{"compound": "tin niobium sulfide (SnNb3S6)", "space_group": "P63/mcm, No. 193", "system": "free carriers (electrons)", "method": "r2SCAN with spin–orbit coupling", "remark": "The undoped crystal's own electrons and holes change the coefficient by 10 μV/K or more up to 10²¹ per cm³ at 300 K, up to 10²¹ at 600 K and up to 10²¹ at 900 K, and the second set's often at heavier doping and lower temperature too. Those values, of which some even have their sign reversed, hang on the overlap, and on giving electrons and holes the same relaxation time. r2SCAN can close a real gap. HSE06 gives these bands no gap", "S (300 K, doping 1e+18 cm⁻³) [uV/K]": 14, "S (300 K, doping 1e+19 cm⁻³) [uV/K]": 14, "S (300 K, doping 1e+20 cm⁻³) [uV/K]": 14, "S (300 K, doping 1e+21 cm⁻³) [uV/K]": 18}